DFT results

r2SCAN meta-GGA predicts that SnSi2As4 [P-42m] (at 600 K) has an intragrain lattice thermal conductivity along a for a grain size of 100 nm of 4.3 W/m·K, a single-grain lattice thermal conductivity κl (b axis, 100 nm grain) of 4.3 W/m·K and a phonon thermal conductivity in the c direction inside one 100 nm grain of 2.5 W/m·K.